Relaxed structures from a DFT study of the reaction O-InCl2* + H2O → O-InCl(OH)* + HCl (co-reactant's ligand exchange; following O-H* + InCl3 → O-InCl2* + HCl; the grafted In is bonded to one O and two OH of the surface) on hydroxylated β-Ga2O3(010), with 5.8 terminal OH and 5.8 bridging OH per nm²

They can include metastable forms and reference structures, such as a clean host or a free molecule. Learned potentials proposed many of the starting structures, and made any amorphous part.

A slab (ClGa48H32InO89), relaxed in r2SCAN+rVV10 with the first 64 atoms held:
171
Lattice="11.595 0 0 -2.9132 11.8541 0 0 0 27.5" pbc="T T F"
H 0.086 2.013 6
H 5.876 2.017 6.003
H 3.481 5.823 6.08
H 9.279 5.826 6.08
H 0.776 6.104 6.14
H 6.575 6.106 6.142
H 3.143 9.469 6.338
H 8.938 9.467 6.337
O 2.661 6.245 6.366
O 8.458 6.245 6.366
O -0.102 5.953 6.536
O 5.697 5.956 6.538
O 2.764 10.25 6.752
O 8.56 10.249 6.75
O -0.211 1.915 6.909
O 5.583 1.913 6.912
H -0.789 7.461 7.334
H 5.008 7.463 7.335
H 4.661 0.448 7.402
H 10.461 0.448 7.402
H -1.98 11.414 7.382
H 3.818 11.414 7.382
H 4.384 3.201 7.571
H 10.173 3.206 7.567
Ga 0.117 4.928 8.009
Ga 5.914 4.929 8.009
Ga 2.827 6.977 7.999
Ga 8.624 6.977 8
O 1.466 0.061 8.066
O 7.262 0.062 8.067
O -1.32 7.886 8.054
O 4.476 7.888 8.054
O 1.3 11.826 8.138
O 7.098 11.827 8.137
O 1.547 3.789 8.156
O 7.344 3.789 8.156
O 4.306 3.982 8.152
O 10.102 3.982 8.155
O 1.374 8.075 8.206
O 7.172 8.075 8.206
Ga 1.709 9.922 8.244
Ga 7.506 9.922 8.244
Ga 1.116 1.959 8.26
Ga 6.912 1.959 8.261
Ga 2.921 4.041 9.534
Ga 8.717 4.042 9.535
Ga 4.236 1.048 9.644
Ga 10.034 1.049 9.644
O 2.686 2.036 9.598
O 8.483 2.036 9.598
O 0.06 5.902 9.586
O 5.857 5.903 9.587
O 2.857 5.961 9.554
O 8.654 5.961 9.554
Ga -0.03 7.827 9.558
Ga 5.768 7.827 9.558
O 0.17 9.834 9.603
O 5.967 9.835 9.604
Ga -1.381 10.825 9.586
Ga 4.416 10.825 9.586
O 2.834 9.941 9.747
O 8.632 9.941 9.747
O 0.026 1.931 9.768
O 5.823 1.93 9.769
O 4.145 3.981 11.05
O -1.284 7.875 11.046
O 4.504 7.888 11.046
O 1.537 3.854 11.131
O 7.339 3.851 11.132
O 9.937 3.983 11.073
Ga -0.047 4.84 11.074
Ga 5.763 4.837 11.07
Ga 2.902 7.003 11.069
Ga 8.698 7.005 11.068
O 1.331 8.01 11.141
O 7.128 8.011 11.131
O 4.274 0.047 11.19
O 10.077 0.045 11.183
Ga 1.327 1.872 11.221
Ga 7.129 1.877 11.215
Ga 1.551 9.992 11.212
Ga 7.349 9.989 11.209
O -1.4 11.816 11.156
O 4.396 11.816 11.153
O 8.575 2.058 12.647
Ga 2.962 4.051 12.553
Ga 8.773 4.051 12.615
O 0.046 5.885 12.591
O 5.826 5.899 12.571
O 2.825 5.975 12.595
O 8.611 5.971 12.586
Ga -0.106 7.807 12.566
Ga 5.679 7.813 12.564
O 5.899 9.792 12.635
Ga 4.351 1.075 12.727
Ga 10.151 1.068 12.72
O 0.161 1.943 12.74
O 5.968 1.927 12.735
O 2.767 2.062 12.655
O 0.104 9.798 12.653
O 2.716 9.926 12.74
O 8.524 9.93 12.732
Ga -1.466 10.811 12.707
Ga 4.33 10.801 12.699
O 4.239 4.012 14.006
O -1.377 7.838 14.028
O 9.984 4.072 14.123
Ga 0.009 4.859 14.106
Ga 5.851 4.866 14.09
Ga 2.848 6.982 14.134
Ga 8.632 6.953 14.128
O 4.422 7.87 14.081
O 7.089 7.96 14.131
O 10.094 0.026 14.229
Ga 7.241 1.88 14.223
O 1.584 3.89 14.177
O 7.414 3.912 14.152
O 1.268 7.942 14.181
Ga 1.462 9.969 14.226
Ga 7.266 9.973 14.216
O 4.369 11.807 14.246
O 4.293 0.047 14.257
Ga 1.401 1.894 14.261
O -1.424 11.833 14.255
Ga 3.16 3.994 15.5
Ga 5.677 7.818 15.501
Ga -0.272 7.878 15.532
O 5.836 2.046 15.594
O 8.599 2.111 15.582
O 2.804 2.157 15.629
O 5.728 5.913 15.561
O 0.07 9.723 15.585
O 5.865 9.7 15.56
O 0.037 1.963 15.665
Ga 8.806 4.018 15.704
O 0.162 5.936 15.659
O 2.758 5.896 15.672
O 8.618 6.003 15.716
O 2.77 9.849 15.722
O 8.564 9.898 15.733
Ga 10.025 1.013 15.797
Ga 4.263 1.052 15.813
Ga -1.387 10.819 15.807
Ga 4.411 10.782 15.793
H 1.805 5.944 15.931
H -0.098 2.783 16.184
H -0.378 5.427 16.335
H 6.241 2.474 16.367
H 9.181 6.495 16.377
H 8.024 10.313 16.449
H 2.245 10.201 16.47
O 10.361 4.084 16.847
O 7.367 4.005 17.122
O -1.266 7.55 17.056
O 4.112 4.107 17.158
O 4.493 0.091 17.322
O 7.319 11.825 17.263
O 5.566 7.546 17.38
O -1.198 11.548 17.439
O 4.528 11.552 17.416
H -1.595 8.339 17.496
In 5.798 5.399 17.559
H 0.907 0.137 17.725
H 6.445 11.685 17.667
H 0.701 11.763 17.7
H 3.653 11.805 17.742
H 3.887 3.448 17.823
H 10.182 4.149 17.789
H 7.636 3.499 17.897
H 5.643 8.261 18.017
Cl 5.902 5.182 19.895

A slab (ClGa48H32InO89), relaxed in r2SCAN+rVV10 with the first 64 atoms held:
171
Lattice="11.595 0 0 -2.9132 11.8541 0 0 0 27.5" pbc="T T F"
H 0.086 2.013 6
H 5.876 2.017 6.003
H 3.481 5.823 6.08
H 9.279 5.826 6.08
H 0.776 6.104 6.14
H 6.575 6.106 6.142
H 3.143 9.469 6.338
H 8.938 9.467 6.337
O 2.661 6.245 6.366
O 8.458 6.245 6.366
O -0.102 5.953 6.536
O 5.697 5.956 6.538
O 2.764 10.25 6.752
O 8.56 10.249 6.75
O -0.211 1.915 6.909
O 5.583 1.913 6.912
H -0.789 7.461 7.334
H 5.008 7.463 7.335
H 4.661 0.448 7.402
H 10.461 0.448 7.402
H -1.98 11.414 7.382
H 3.818 11.414 7.382
H 4.384 3.201 7.571
H 10.173 3.206 7.567
Ga 0.117 4.928 8.009
Ga 5.914 4.929 8.009
Ga 2.827 6.977 7.999
Ga 8.624 6.977 8
O 1.466 0.061 8.066
O 7.262 0.062 8.067
O -1.32 7.886 8.054
O 4.476 7.888 8.054
O 1.3 11.826 8.138
O 7.098 11.827 8.137
O 1.547 3.789 8.156
O 7.344 3.789 8.156
O 4.306 3.982 8.152
O 10.102 3.982 8.155
O 1.374 8.075 8.206
O 7.172 8.075 8.206
Ga 1.709 9.922 8.244
Ga 7.506 9.922 8.244
Ga 1.116 1.959 8.26
Ga 6.912 1.959 8.261
Ga 2.921 4.041 9.534
Ga 8.717 4.042 9.535
Ga 4.236 1.048 9.644
Ga 10.034 1.049 9.644
O 2.686 2.036 9.598
O 8.483 2.036 9.598
O 0.06 5.902 9.586
O 5.857 5.903 9.587
O 2.857 5.961 9.554
O 8.654 5.961 9.554
Ga -0.03 7.827 9.558
Ga 5.768 7.827 9.558
O 0.17 9.834 9.603
O 5.967 9.835 9.604
Ga -1.381 10.825 9.586
Ga 4.416 10.825 9.586
O 2.834 9.941 9.747
O 8.632 9.941 9.747
O 0.026 1.931 9.768
O 5.823 1.93 9.769
O 4.145 3.98 11.05
O -1.284 7.876 11.046
O 4.504 7.888 11.046
O 1.537 3.854 11.131
O 7.339 3.851 11.132
O 9.937 3.983 11.073
Ga -0.047 4.84 11.074
Ga 5.763 4.837 11.07
Ga 2.902 7.004 11.069
Ga 8.698 7.005 11.068
O 1.331 8.01 11.141
O 7.128 8.01 11.131
O 4.274 0.047 11.19
O 10.077 0.045 11.183
Ga 1.326 1.872 11.221
Ga 7.129 1.877 11.215
Ga 1.551 9.992 11.211
Ga 7.349 9.989 11.209
O -1.4 11.816 11.155
O 4.396 11.816 11.153
O 8.575 2.058 12.647
Ga 2.962 4.051 12.553
Ga 8.772 4.052 12.615
O 0.046 5.885 12.591
O 5.825 5.899 12.57
O 2.825 5.975 12.594
O 8.61 5.972 12.586
Ga -0.107 7.807 12.566
Ga 5.679 7.812 12.563
O 5.899 9.792 12.635
Ga 4.351 1.075 12.726
Ga 10.15 1.068 12.72
O 0.161 1.942 12.74
O 5.968 1.926 12.735
O 2.767 2.062 12.655
O 0.104 9.798 12.653
O 2.716 9.926 12.74
O 8.524 9.93 12.731
Ga -1.466 10.811 12.707
Ga 4.329 10.801 12.699
O 4.239 4.011 14.006
O -1.377 7.839 14.029
O 9.983 4.071 14.123
Ga 0.008 4.859 14.106
Ga 5.851 4.866 14.09
Ga 2.848 6.983 14.133
Ga 8.632 6.953 14.128
O 4.421 7.871 14.08
O 7.088 7.96 14.13
O 10.094 0.026 14.229
Ga 7.241 1.879 14.223
O 1.583 3.889 14.178
O 7.414 3.912 14.152
O 1.267 7.943 14.181
Ga 1.461 9.97 14.226
Ga 7.266 9.973 14.215
O 4.369 11.806 14.246
O 4.294 0.047 14.257
Ga 1.401 1.894 14.26
O -1.425 11.833 14.255
Ga 3.159 3.994 15.499
Ga 5.676 7.818 15.5
Ga -0.272 7.879 15.532
O 5.836 2.046 15.594
O 8.599 2.111 15.581
O 2.804 2.157 15.629
O 5.728 5.913 15.56
O 0.069 9.723 15.585
O 5.865 9.7 15.56
O 0.036 1.963 15.665
Ga 8.806 4.017 15.703
O 0.162 5.936 15.658
O 2.758 5.897 15.671
O 8.617 6.003 15.716
O 2.77 9.849 15.721
O 8.564 9.897 15.731
Ga 10.025 1.013 15.798
Ga 4.263 1.052 15.813
Ga -1.387 10.819 15.807
Ga 4.411 10.782 15.793
H 1.806 5.945 15.932
H -0.098 2.782 16.184
H -0.379 5.429 16.335
H 6.241 2.475 16.366
H 9.179 6.494 16.377
H 8.024 10.309 16.449
H 2.245 10.198 16.469
O 10.359 4.083 16.848
O 7.365 4.004 17.12
O -1.263 7.55 17.058
O 4.11 4.108 17.158
O 4.493 0.092 17.323
O 7.319 11.827 17.264
O 5.561 7.546 17.379
O -1.2 11.547 17.439
O 4.528 11.551 17.417
H -1.587 8.339 17.502
In 5.797 5.399 17.558
H 0.904 0.134 17.725
H 6.445 11.687 17.668
H 0.701 11.764 17.701
H 3.653 11.805 17.742
H 3.887 3.448 17.822
H 10.179 4.147 17.79
H 7.635 3.5 17.896
H 5.641 8.261 18.015
Cl 5.907 5.182 19.893

A slab (ClGa48H32InO89), relaxed in r2SCAN+rVV10 with the first 64 atoms held:
171
Lattice="11.595 0 0 -2.9132 11.8541 0 0 0 27.5" pbc="T T F"
H 0.086 2.013 6
H 5.876 2.017 6.003
H 3.481 5.823 6.08
H 9.279 5.826 6.08
H 0.776 6.104 6.14
H 6.575 6.106 6.142
H 3.143 9.469 6.338
H 8.938 9.467 6.337
O 2.661 6.245 6.366
O 8.458 6.245 6.366
O -0.102 5.953 6.536
O 5.697 5.956 6.538
O 2.764 10.25 6.752
O 8.56 10.249 6.75
O -0.211 1.915 6.909
O 5.583 1.913 6.912
H -0.789 7.461 7.334
H 5.008 7.463 7.335
H 4.661 0.448 7.402
H 10.461 0.448 7.402
H -1.98 11.414 7.382
H 3.818 11.414 7.382
H 4.384 3.201 7.571
H 10.173 3.206 7.567
Ga 0.117 4.928 8.009
Ga 5.914 4.929 8.009
Ga 2.827 6.977 7.999
Ga 8.624 6.977 8
O 1.466 0.061 8.066
O 7.262 0.062 8.067
O -1.32 7.886 8.054
O 4.476 7.888 8.054
O 1.3 11.826 8.138
O 7.098 11.827 8.137
O 1.547 3.789 8.156
O 7.344 3.789 8.156
O 4.306 3.982 8.152
O 10.102 3.982 8.155
O 1.374 8.075 8.206
O 7.172 8.075 8.206
Ga 1.709 9.922 8.244
Ga 7.506 9.922 8.244
Ga 1.116 1.959 8.26
Ga 6.912 1.959 8.261
Ga 2.921 4.041 9.534
Ga 8.717 4.042 9.535
Ga 4.236 1.048 9.644
Ga 10.034 1.049 9.644
O 2.686 2.036 9.598
O 8.483 2.036 9.598
O 0.06 5.902 9.586
O 5.857 5.903 9.587
O 2.857 5.961 9.554
O 8.654 5.961 9.554
Ga -0.03 7.827 9.558
Ga 5.768 7.827 9.558
O 0.17 9.834 9.603
O 5.967 9.835 9.604
Ga -1.381 10.825 9.586
Ga 4.416 10.825 9.586
O 2.834 9.941 9.747
O 8.632 9.941 9.747
O 0.026 1.931 9.768
O 5.823 1.93 9.769
O -1.285 7.875 11.044
O 4.504 7.887 11.049
O 1.539 3.854 11.133
O 7.337 3.853 11.133
O 4.146 3.981 11.052
O 9.936 3.984 11.073
Ga -0.046 4.838 11.073
Ga 5.762 4.84 11.073
Ga 2.903 6.998 11.072
Ga 8.697 7.006 11.067
O 1.333 8.006 11.14
O 7.127 8.012 11.134
O 4.394 11.82 11.149
O 4.276 0.045 11.186
O 10.075 0.045 11.184
Ga 1.326 1.872 11.222
Ga 7.127 1.881 11.218
Ga 1.551 9.989 11.209
Ga 7.351 9.989 11.21
O -1.401 11.816 11.156
O 8.572 2.062 12.647
Ga 2.968 4.045 12.561
Ga 8.773 4.054 12.616
O 0.05 5.884 12.588
O 5.824 5.902 12.576
O 2.837 5.971 12.602
O 8.607 5.975 12.585
Ga -0.105 7.804 12.562
Ga 5.675 7.815 12.57
O 0.103 9.795 12.645
O 5.898 9.795 12.639
Ga 4.348 1.069 12.722
Ga 10.148 1.072 12.718
O 0.161 1.942 12.741
O 5.961 1.932 12.742
O 2.766 2.058 12.653
O 2.719 9.919 12.735
O 8.52 9.933 12.735
Ga -1.467 10.809 12.707
Ga 4.327 10.803 12.689
O 4.256 3.982 14.014
O -1.373 7.846 14.021
O 9.989 4.069 14.116
Ga 0.015 4.858 14.104
Ga 5.853 4.871 14.097
Ga 2.856 6.983 14.139
Ga 8.634 6.967 14.12
O 4.428 7.876 14.096
O 7.086 7.971 14.138
O 4.279 0.028 14.239
O 10.09 0.032 14.231
Ga 7.233 1.899 14.226
O 1.592 3.886 14.179
O 7.41 3.908 14.154
O 1.273 7.943 14.176
Ga 1.456 9.957 14.217
Ga 7.254 9.981 14.217
O 4.379 11.815 14.225
Ga 1.404 1.893 14.261
O -1.431 11.83 14.256
Ga 3.174 3.992 15.511
Ga 5.693 7.814 15.517
Ga -0.273 7.872 15.531
O 2.82 2.149 15.621
O 8.596 2.124 15.597
O 0.169 5.942 15.649
O 5.715 5.911 15.565
O 0.062 9.717 15.578
O 5.847 9.709 15.584
O 0.047 1.961 15.673
O 5.893 1.952 15.705
Ga 8.829 4.034 15.712
O 2.761 5.893 15.67
O 8.631 6.015 15.699
O 2.76 9.853 15.732
O 8.548 9.898 15.731
Ga 4.258 1.025 15.8
Ga 10.028 1.027 15.793
Ga -1.396 10.809 15.803
Ga 4.392 10.791 15.767
H 1.806 5.939 15.924
H -0.098 2.788 16.184
H -0.364 5.413 16.326
H 6.452 1.597 16.425
H 9.175 6.512 16.373
H 2.215 10.235 16.455
H 8.011 10.302 16.453
O 10.422 4.087 16.818
O -1.269 7.555 17.055
O 4.112 4.118 17.159
O 7.555 4.141 17.214
O 4.437 0.022 17.297
O 4.387 11.805 17.282
O 7.287 11.836 17.263
O 5.708 7.526 17.393
O -1.222 11.522 17.443
H -1.58 8.344 17.507
In 5.849 5.357 17.558
H 0.895 0.133 17.724
H 7.529 3.316 17.71
H 0.636 11.716 17.666
H 3.537 11.706 17.737
H 6.418 11.728 17.677
H 3.941 3.42 17.801
H 10.209 4.153 17.754
H 5.814 8.227 18.041
Cl 5.761 5.148 19.896
